Computed values

- BaSrZn$_2$ in R3m, rhombohedral, neutral Ba-on-Sr antisite (Ba$_{\mathrm{Sr}}$), 28-atom supercell, referenced to the pure elements: r2SCAN+SOC (remark: doubtful: it includes the strain energy of another functional's geometry) defect formation energy 0.0 eV
- Mg$_7$Zn in P$\bar{6}$m2, hexagonal, neutral Mg-on-Zn antisite (Mg$_{\mathrm{Zn}}$), in the zinc-rich limit, using a cell of 48 atoms: MS2 (remark: doubtful: it includes the strain energy of another functional's geometry) defect formation energy 0.0 eV
- SnGeTe$_3$ in P$\bar{3}$1m, trigonal, neutral Te-on-Sn antisite (Te$_{\mathrm{Sn}}$), 30-atom supercell, referenced to the pure elements: LDA defect formation energy 0.8 eV
- Ag$_2$CdGeTe$_4$ in I$\bar{4}$, tetragonal, neutral Cd-on-Ge antisite (Cd$_{\mathrm{Ge}}$), 32-atom supercell, referenced to the pure elements: HSE06 (remark: doubtful: it includes the strain energy of another functional's geometry) defect formation energy 0.6 eV
- HfNb$_5$C$_4$ in P$\bar{1}$, triclinic, neutral Hf self-interstitial (Hf$_{\mathrm{i}}$), 30-atom supercell, referenced to the pure elements: PBEsol (remark: doubtful: it relaxed to a cell whose proportions differ from the given one's by over 8%) defect formation energy 4.7 eV
- WPtAl in I$\bar{4}$m2, tetragonal, neutral Al monovacancy (V$_{\mathrm{Al}}$) (next to 4 Al, 4 Pt and 4 W), 24-atom supercell, referenced to the pure elements: r2SCAN+rVV10 (remark: doubtful: it includes the strain energy of another functional's geometry) defect formation energy 2.8 eV
- CsVN$_2$ in Fd$\bar{3}$m, cubic, neutral Cs self-interstitial (Cs$_{\mathrm{i}}$), 32-atom supercell, referenced to the pure elements: AM05 (remark: doubtful: it includes the strain energy of another functional's geometry) defect formation energy 5.2 eV
- BaCa2Au2 in Cmc21, neutral Au vacancy (7-fold site), 30-atom cell, from the pure elements: MS2 (remark: doubtful: it includes the strain energy of another functional's geometry) defect formation energy 1.3 eV
- Hf$_2$Ti$_4$In$_3$ in C2/m, monoclinic, neutral Hf-on-Ti antisite (Hf$_{\mathrm{Ti}}$) (next to 1 Hf, 6 In and 5 Ti), 27-atom supercell, referenced to the pure elements: r2SCAN+SOC (remark: doubtful: it includes the strain energy of another functional's geometry) defect formation energy 0.0 eV
- Al$_4$NAs$_3$ in C2, monoclinic, neutral H in an interstitial position (H$_{\mathrm{i}}$), 48-atom supercell, referenced to the pure elements: r²SCAN (remark: doubtful: it includes the strain energy of another functional's geometry) defect formation energy -0.4 eV
- Ga$_3$Al$_2$P$_2$As$_3$ in Cm, monoclinic, neutral Al-on-As antisite (Al$_{\mathrm{As}}$) (next to 3 Al and 1 Ga), 30-atom supercell, referenced to the pure elements: MS-PBEl (remark: doubtful: it includes the strain energy of another functional's geometry) defect formation energy 3.8 eV
- Ba$_2$PI in R$\bar{3}$m, rhombohedral, neutral P monovacancy (V$_{\mathrm{P}}$), 28-atom supercell, referenced to the pure elements: TM (remark: doubtful: it includes the strain energy of another functional's geometry) defect formation energy 3.1 eV